Formula, Space group, Case, Theory, Remark, Result, experiment
HfTi2TaN4, #63, -, DFT-r2SCAN, -, net magnetic moment 0.00 μB per atom, -
Sr2Al3O6Te, #139, temperature: 300, "Boltzmann equation in PET-MAD, on a structure that the potential relaxed and DFT didn't", -, share of the lattice thermal conductivity that is tunnelling between modes at 300 K by the Boltzmann equation in a learned potential 27.48 %; share of the heat-carrying phonons' scattering that is by four-phonon collisions at 300 K by the Boltzmann equation in a learned potential 10.8 %; free path beyond which half of the heat is carried at 300 K by the Boltzmann equation in a learned potential 2.7 nm; lattice thermal conductivity along a at 300 K by the Boltzmann equation in a learned potential 2.30 W/(m K); lattice thermal conductivity along b at 300 K by the Boltzmann equation in a learned potential 2.30 W/(m K); lattice thermal conductivity along c at 300 K by the Boltzmann equation in a learned potential 2.48 W/(m K), -
In4Te7Se3, Pm, -, G0W0@r2SCAN (with r2SCAN's spin-orbit coupling added), -, calculated least direct gap by G0W0 with spin-orbit coupling 1.67 eV; calculated excess of the least direct gap over the band gap by G0W0 with spin-orbit coupling 0.02 eV, -
ScTa2N3, #166, -, DFT-r2SCAN, -, net magnetic moment 0.00 μB per atom, -
CoNi2, #71, -, DFT-r2SCAN, -, bulk modulus 223 GPa, -
Ti6Ta2O, #139, -, DFT-r2SCAN, -, density 7.73 g/cm³; energy above competing phases 80 meV/atom; cohesive energy 5.82 eV/atom; states at Fermi level 1.10 per eV per atom, -
ottemannite Sn2S3, -, -, r2SCAN+rVV10, -, density 4.67 g/cm³; energy above competing phases -1 meV/atom; cohesive energy 3.76 eV/atom, "density = 4.87 g/cm³ (ottemannite, synthetic)"
Ba2InNbO6, #225, -, "Meep, on r2SCAN with the gap of HSE06", -, wire-grid extinction ratio at 193 nm 40.0 dB; wire-grid transmittance at 193 nm 19 %, -
Ba2ZrNbO6, #225, -, DFT-r2SCAN, -, bulk modulus 174 GPa, -
wurtzite AlSb(10-10) slab, -, -, DFT-r2SCAN, -, surface energy 0.57 J/m², -
SnP, #164, -, "r2SCAN, from the Fermi surface", -, mean plasma frequency 1.91 eV, -
K3Ca2Mo2O8(AsO4), #15, -, DFT-r2SCAN, -, calculated least direct gap 3.67 eV, -
Hg2CdZnTe4, I-42m, -, r2SCAN+rVV10, -, density 6.88 g/cm³; energy above competing phases 6 meV/atom; cohesive energy 2.15 eV/atom, -
α-V2O5, #59, temperature: 300, r2SCAN+U+rVV10, -, lattice thermal conductivity along c at 300 K by the Boltzmann equation in r2SCAN+U 3.74 W/(m K), thermal conductivity = 4.4 W/(m K) (298 K)
CsInWO4Br2, C2/m, -, DFT-HSE06, -, net magnetic moment 0.00 μB per atom, -
Sc4N3, #12, -, "phonons alone in PBEsol, at 300 K", -, mean free path of electrons at 300 K 11.4 nm, -
C2H2B3N3, #160, -, r2SCAN+rVV10, -, shear modulus 90 GPa; Young's modulus 219 GPa, -
Ag3CuSi2Te6, #1, -, perturbation theory (r2SCAN), -, "electronic permittivity, as AMSET was given it 12.2", -
GdMgRuB6, #55, -, DFT-r2SCAN, the magnetic order is undecided, net magnetic moment 0.78 μB per atom, -
InSn, #123, -, r2SCAN+rVV10, -, volume 26.2 Å³ per atom, -
Cu3TiTa3O11, #9, temperature: 300, r2SCAN+U, -, lattice thermal conductivity along c at 300 K by the Boltzmann equation in r2SCAN+U 1.77 W/(m K), -
MgSi(BO3)F3, #146, -, r2SCAN+rVV10, -, shear modulus 97 GPa; Young's modulus 239 GPa, -
ReIrB2, #44, -, DFT-r2SCAN, -, bulk modulus 348 GPa, -
Ti3Co2Zn, Fd-3m, -, "a learned potential, quasi-harmonic to first order, on a structure that the potential relaxed and DFT didn't", -, mean linear thermal expansion at 300 K by a learned potential 10.3 10⁻⁶/K; mean linear thermal expansion from 300 to 1000 K by a learned potential 10.9 10⁻⁶/K; mean Grüneisen parameter at 300 K by a learned potential 1.67; thermal pressure coefficient at 300 K by a learned potential 4.52 MPa/K; thermal expansion along a at 300 K by a learned potential 10.3 10⁻⁶/K; thermal expansion along b at 300 K by a learned potential 10.3 10⁻⁶/K, -